DFT results

HfC₂ in Cmmm by r2SCAN → volume 10.3 Å³ per atom
La2Zn3Ge in Pmm2, Cd substituting for Zn (next to 2 Ge and 1 Zn), 1 in 12 by HSE06 → substitution energy 0.31 eV
ZrCoCu₂ in I4/mmm, neutral Co_Cu center, 36-atom cell by r2SCAN → mean outward shift of the defect site's first shell of neighbours -0.016 Å, largest shift of a host atom 0.061 Å
Ag₃Cu₄ in R3̄m, Mg_Ag center (next to 12 Ag), 16.7% Mg by PBEsol → density of states within about 0.4 eV of the Fermi level 0.292 states/eV per atom
UNCl in P4/nmm, O_N center, 1 in 8 by OFR2 → net spin moment of the cell 17 μB, largest spin moment on one atom 2.141 μB
YBiSe in P4/nmm by MACE-MPA-0 (machine-learned potential) → shear modulus (Hill average) 28.04 GPa, Young's modulus (Hill average) 73.43 GPa, elastic constant C11 116.2 GPa, elastic constant C12 68.64 GPa, elastic constant C13 27.29 GPa, elastic constant C33 108.2 GPa
Pt₅Ni₄, (001)-oriented film, about 8 Å thick ({210} on the underlying cubic axes) by LDA → net magnetic moment 0.41 μB per atom
LaZn3N3 in P63/mmc by DD-r²SCANH → computed widest gap near the Fermi level 1.862 eV, computed gap between filled and empty levels 1.862 eV
Sn₄HgSe₅ in C2/m by MACE-MPA-0 (machine-learned potential) → volume 26.9 Å³ per atom
NbCuSe₂ in P6₃mc, (112̄0) facet, 8.8 Å film by HSE06 → electron affinity 4.31 eV
Nb₂V₂S₅Te₃ in Pm by r²SCAN+D3(BJ) → density 5.197 g/cm³, mean distance to the nearest neighbour 2.488 Å, lattice constant a 5.849 Å, lattice constant b 3.384 Å, lattice constant c 13.43 Å, β of the conventional cell 92.55 °
Nb₂WMo₆ in C2/m, (001) facet, 9.8 Å film by WC (remark: doubtful: it includes the strain energy of another functional's geometry) → surface energy 3.35 J/m²
Mg6BiSbN in F-43m by HSE06 → volume 19.9 Å³ per atom
GaTaO4 in Pnc2, (110) surface, 8.5 Å film by LDA → ionization potential 8.60 eV
Mg2C3 in Pnnm, (001) surface, 7.4 Å film by AM05 → computed band gap 1.30 eV
Ti₂TaRu₃ in Cmmm, (010) facet, 19.5 Å film by PBEsol → density of states within about 0.2 eV of the Fermi level 0.576 states/eV per atom